[r²SCAN+SOC] AlMoTi2 (space group #123): D(E) averaged from about 0.4 eV below to about 0.4 eV above E_F = 0.663 states/eV per atom